formula, system, theory, remark, result
Al2SiO5 glass, "reaction Al-O + HCl → Al-Cl + H-O of one molecule with one Al-O bond, at one representative 1.81 Å Al–O bond, attacked Al coordinated by 4 O, leaving O by 1 Si and 2 Al at 112° and 122° to that bond", rev-vdW-DF2 on r2SCAN+rVV10 geometries, the same calculation in r2SCAN+rVV10 missed its lab check on reaction energies; a learned potential made the glass; other bonds change too; the search is unsure in glasses with a metal, E(product) − E(empty glass) − E(free molecule) 1.36 eV
amorphous In-Ga-Zn oxide (In:Ga:Zn = 3:2:1), "O atom (bonded to 4 In at 2.14 to 2.27 Å), defect-free, quenched sample 5", DFT-r2SCAN, such values missed their lab check; a learned potential made the glass, C_Q(¹⁷O) -1.39 MHz; electric field gradient asymmetry parameter 0.82
CH3CCH adsorbed on Al-terminated NiAl(100), -, r2SCAN+rVV10//rev-vdW-DF2, the same calculation in rev-vdW-DF2 missed its lab check on binding energies, Gibbs free energy change on adsorption (harmonic) at 200 °C and 10 Pa -1.65 eV; Gibbs free energy change on adsorption (harmonic) at 300 °C and 10 Pa -1.38 eV; Gibbs free energy change on adsorption (harmonic) at 400 °C and 10 Pa -1.11 eV
"hydroxylated α-cristobalite SiO2(101) (single silanols, 4.9 OH/nm²)", "reaction O-Mg(C5H5)* + H2 → O-MgH* + CpH (co-reactant's ligand exchange; following O-H* + MgCp2 → O-Mg(C5H5)* + CpH; the grafted Mg is bonded to one O and one OH of the surface), cell area 1.63 nm²", rev-vdW-DF2//r2SCAN+rVV10, not checked against measurements, "reactant adsorption energy (negative if bound) -0.05 eV; reaction energy with reactants and products at infinite separation 1.20 eV; ΔE (separated reactants → adsorbed products, before desorption) 0.61 eV; desorption energy of the gaseous byproduct 0.60 eV"
bare (101) surface of anatase TiO2, "reaction Si2Cl6 → SiCl3* + SiCl3* (dissociative adsorption; SiCl3 = trichlorosilyl), cell area 1.16 nm²", RPBE//r2SCAN+rVV10, not checked against measurements, "reactant adsorption energy (negative if bound) 1.16 eV; E_rxn of the product vs. separated reactants 1.35 eV; ΔE_rxn relative to the separated reactants, best site found 1.21 eV"
transition state of the gas-phase protolysis Ti(N(CH3)2)2Cl2 + HCl → Ti(N(CH3)2)Cl3 + HN(CH3)2, singlet pathway, ωB97X-D3(BJ), -, bond-breaking Ti···N distance 1.95 angstrom; Mayer bond order (MBO) of the Ti–N bond being broken 0.84; bond-breaking H···Cl distance 1.50 angstrom; Mayer bond order (MBO) of the H–Cl bond being broken 0.66; length of the developing titanium–chlorine bond 3.62 angstrom; MBO(Ti···Cl) for the bond being formed 0.13
near-interface O vacancy complexed with 2 H atoms at Si4O5N2/Si(001), distance from interface 1 into the amorphous Si4O5N2: 1.5 Å, DFT-r2SCAN, one site in one model; shallow levels aren't counted, thermodynamically stable charge state across the entire band gap of Si 0.00 e
protonolysis reaction W(CH3)4(OH)2(g) + H2O(g) → W(CH3)3(OH)3(g) + CH4(g), -, ωB97X-D3(BJ), -, 298 K reaction entropy at 1 bar -6.9 J/(mol K); change in zero-point energy on reaction 1.8 kJ mol⁻¹